Computed values

HSE06 hybrid DFT run on Si_C near the nitrided SiO₂/4H-SiC(112̄0) heterointerface, at a depth of 5.3 Å in the 4H-SiC from interface 2, site bound to 4 Si (remark: one site in one model; this method missed its lab check) finished: vertical +1-to-0 level measured from the valence band maximum of 4H-SiC = 0.66 eV, lattice relaxation energy following the vertical +1 → 0 transition = 0.41 eV, vertical 0-to-+1 level measured from the valence band maximum of 4H-SiC = -0.08 eV, lattice relaxation energy following the vertical 0 → +1 transition = 0.33 eV, total mass-weighted displacement, +1/0 = 0.9 amu^½ Å